Calculated properties

MgPd5Al4 [P4/mmm], -3% biaxial strain in the (100) plane
functional: DFT-LDA
D(E) averaged from about 0.2 eV below to about 0.2 eV above EF: 0.340 states/eV per atom

HfPd4Al3 [#166]
functional: r2SCAN meta-GGA
D(E) averaged from about 0.2 eV below to about 0.2 eV above EF: 0.445 states/eV per atom

Ba3S [#67]
functional: r2SCAN meta-GGA
D(E) averaged from about 0.2 eV below to about 0.2 eV above EF: 0.702 states/eV per atom

Heusler TiFe2Sn
functional: AM05
D(E) averaged from about 0.2 eV below to about 0.2 eV above EF: 0.279 states/eV per atom
average Fermi velocity: 1.539 10⁵ m/s

V2MoSe4Te2 [P3m1], on the lattice of Ta2MoSe4Te2
functional: r2SCAN meta-GGA
D(E) averaged from about 0.2 eV below to about 0.2 eV above EF: 0.253 states/eV per atom
spin polarization ratio near the Fermi energy: 44.30 %
maximum site-projected spin moment: 1.245 μ_B

Li7Cu [#65]
functional: HISS
D(E) averaged from about 0.2 eV below to about 0.2 eV above EF: 0.367 states/eV per atom

Ti2NbSb [#40]
functional: LAK
D(E) averaged from about 0.2 eV below to about 0.2 eV above EF: 1.259 states/eV per atom

ScTiPt [#189]
functional: HSE06 hybrid DFT
D(E) averaged from about 0.2 eV below to about 0.2 eV above EF: 0.377 states/eV per atom